DFT results

Within HSE06 ΔSCF on r2SCAN+rVV10 geometries, a C atom (bonded to 3 H and C; 3.5 Å above the adsorbate-free surface's top heavy atom; one of 3 alike) of intact adsorbed SiH2(NEt2)2 on clean β-Si₃N₄(0001) surface (coverage 0.67 per nm²) (remark: its lab check passed, but had no case like this; the surface is metastable, as it has a lower form; partly dissociated, with a bond stretched by over 18%; at best metastable, as a reacted form is lower) is found to have a core-level C 1s binding energy (from the vacuum level of the adsorbate-free surface, calibrated to one measured line) of 290.82 eV.
Within r2SCAN ΔSCF on r2SCAN+rVV10 geometries, a C atom (bonded to 2 O and C) of intact adsorbed acetic acid on F-terminated monoclinic HfO₂(001) (7.6 bridging F/nm²) (coverage 0.95 per nm²) (remark: its lab check passed, but had no case like this; one of several forms of this termination; the surface is metastable, as it has a lower form; less sure, as electrons probably drifted into a level that the hole pulls down) is found to have a core-level C 1s binding energy (from the vacuum level of the adsorbate-free surface, calibrated to one measured line) of 295.27 eV.
Within r2SCAN ΔSCF on r2SCAN+rVV10 geometries, a C atom (in C2H6Ga; bonded to 3 H and C) of the adsorbed product of the step O-GaEt2* → O-GaHEt* + CH2=CH2 (earlier: GaEt3 binds at O-H and loses Et as C2H6) on α-cristobalite SiO2(101) with 4.9 single silanols per nm² (coverage 0.61 per nm²) (remark: its lab check passed, but had no case like this; the product may have lower forms) is found to have a core-level C 1s binding energy (from the vacuum level of the adsorbate-free surface, calibrated to one measured line) of 289.91 eV.